First-principles data

Formula  Symmetry  Theory  Average volume per atom [Å³/atom]
Nb$_{3}$Te  P4/nmm, No. 129  rev-vdW-DF2  20.6